DFT results

Within HSE06 (partly with r²SCAN force constants) + T-matrix and Boltzmann transport, tungsten at the boron position (WB) in boron nitride (BN) (F-43m, No. 216) (q = +1, S = 2/2, without phonon–carrier scattering, n_def = 1×10²⁰ cm⁻³) (remark: the same calculation in r2SCAN missed its lab check on dopants that give free carriers; the defect's scattering is probably a little low; leaves out scattering by the defect's spin or reorientation; from a small supercell, whose images affect the defect strongly) is found to have a reduction in lattice thermal conductivity at 300 K of 67 % and a 300 K thermal resistivity rise due to defects of 2.2 m K/kW.
Within transition-state theory on rev-vdW-DF2//r²SCAN+rVV10, the reaction NH3(g) + H* → NH2* + H2(g) (exchange with a surface group; the two bonds swap partners) at a surface C atom on H-terminated 4H-SiC(000-1) (0.98 nm² supercell) (remark: not checked against measurements) is found to have a log10(rate/s⁻¹) per free site from the gas at 1 Torr, 1100 °C of -8.5, a log10(rate/s⁻¹) per free site from the gas at 1 Torr, 1350 °C of -5.9 and a log10(rate/s⁻¹) per free site from the gas at 1 Torr, 1600 °C of -4.0.
gaseous HCHO (name: formaldehyde) was studied in binary-encounter-Bethe (BEB) theory on Hartree-Fock orbitals with an ωB97M-V threshold (remark: not checked against measurements), where its total electron-impact ionization cross section at 100 eV equals 3.81 Å², its total electron-impact ionization cross section at 200 eV equals 3.22 Å², its total electron-impact ionization cross section at 500 eV equals 1.98 Å² and its total electron-impact ionization cross section at 1000 eV equals 1.22 Å².
Within PBEsol, the (-101) TB in monoclinic ZrO2 (remark: not checked against measurements) is found to have an interfacial work of separation of 2.13 J/m2.